DFT results

Ta diffusion in bulk Cu / RPBE (remark: the same calculation in r2SCAN missed its lab check) / Ta_Cu–V_Cu pair migration barrier 0.79 eV